Simulation summary

WAlO4 (C2/m, monoclinic), -1% biaxial strain parallel to (001) | LDA | calculated VBM–CBM gap 1.03 eV
ordered Ba0.25Ca0.75S (P4/mmm, tetragonal), 2 GPa | PBEsol+D3(BJ) | calculated VBM–CBM gap 1.90 eV
CsSnBr3 (R-3c, rhombohedral) | LDA | calculated VBM–CBM gap 0.44 eV
TlInBr3 (R3, rhombohedral) | DD-r²SCANH | calculated VBM–CBM gap 2.38 eV
ZrGeO4 (Cmmm) | HSE06 | calculated VBM–CBM gap 3.09 eV
In4GeSb2Se (I-42m, tetragonal), using the In4GeSb2Te cell parameters | PBEsol | calculated VBM–CBM gap 0.00 eV
Cd4SSe2Te (I-4, tetragonal) | GAM | calculated VBM–CBM gap 0.89 eV
Sc2S (P4/nmm, tetragonal), +1.5% biaxial strain parallel to (100) | HSE06 | calculated VBM–CBM gap 0.00 eV
MgSc3Pt2 (P4/mmm, tetragonal) | HSE06 | calculated VBM–CBM gap 0.00 eV
ordered Al0.5Ga0.5Te (Cm, monoclinic) | DD-PBE0 | calculated VBM–CBM gap 1.98 eV
TlAs (P4/nmm) | HSE06 | calculated VBM–CBM gap 0.00 eV
SrTiF6 (R-3m, rhombohedral), (0001) in-plane biaxial strain of -2.25%, no out-of-plane cell relaxation | HSE06 | calculated VBM–CBM gap 6.54 eV
ordered AlSb0.75As0.25 (P-43m, cubic) | HSE06 | calculated VBM–CBM gap 1.41 eV
LuScSe2 (R3m) | mBEEF | calculated VBM–CBM gap 0.00 eV
Y2ZrN3 (P-3m1, trigonal), 12 GPa | HSE12s | calculated VBM–CBM gap 0.00 eV
Pt5ZnAl2 (Cmmm) | HSE06 | calculated VBM–CBM gap 0.00 eV
HfRuI2Br4 (C2/m) | TPSSh (remark: doubtful) | calculated VBM–CBM gap 2.28 eV
FrYTe2 (P63/mmc) | HSE12s | calculated VBM–CBM gap 2.03 eV
PdPt3Ge4 (Pm, monoclinic) | r2SCAN | calculated VBM–CBM gap 0.00 eV
CGe9Si2 (P3m1, trigonal) | r2SCAN | calculated VBM–CBM gap 0.00 eV
Ga2O3 (R-3, rhombohedral), 6 GPa | r2SCAN | calculated VBM–CBM gap 3.80 eV; vs experiment: Ga2O3 (monoclinic, C2/m) at ambient pressure: band gap 4.9 eV
KCd2InSe4 (I-42m, tetragonal) | DSH | calculated VBM–CBM gap 2.00 eV
Li2CuVS3Se (Cm, monoclinic) | PBEsol | calculated VBM–CBM gap 1.16 eV
BaAlGaSe4 (Ama2, orthorhombic) | MS2 | calculated VBM–CBM gap 2.83 eV